DFT results

With r²SCAN+rVV10, we obtain for a (11-20)-oriented surface of V₃Cr₄ (#160) (8.1 Å film) a work function Φ of 4.92 eV.
Calculations on a (110)-oriented surface of LaGa₄Al (#63) (12.9 Å film) with SG4 (remark: doubtful) yield a mean density of states in a window of roughly ±0.2 eV centred on E_F of 0.380 states/eV per atom.
With DFT (PBEsol), we obtain for Sc3Ti3FeBiSb (P-6) a mean density of states in a window of roughly ±0.4 eV centred on E_F of 1.097 states/eV per atom, a spin polarization P close to the Fermi level of 4.64 %, a largest on-site spin moment of 0.904 μ_B, an E_MCA (positive: easy axis, negative: easy plane) of -0.023 meV/atom, a magnetocrystalline anisotropy constant K (K > 0 for an easy axis) of -0.185 MJ/m³ and a local orbital moment on the most magnetic species of 0.022 μ_B.
With HISS, we obtain for a (100)-oriented surface of LuPb₂ (#139) (5.8 Å film) a theoretical band gap of 0.00 eV.